{"formula": "a-InGaZnO4 (cooling rate 3 K/ps)", "case": "In atom (neighbours O at 2.08, 2.08, 2.15 and 2.20 Å; H at 1.82 Å; nearest metal In at 3.17 Å; 1.82 Å from the defect) at interstitial H (charge -1; as H on metal; nearest metals In at 1.8 Å, Ga at 2.7 Å, Zn at 2.9 Å, Ga at 2.9 Å and In at 2.9 Å)", "xc": "DFT (r2SCAN)", "remark": "such values missed their lab check, which had only other elements; a learned potential made the glass; usually not the lowest form at this charge; includes a lasting rearrangement of the glass", "QCC C_Q for In-115 [MHz]": 223, "EFG asymmetry parameter η": 0.85}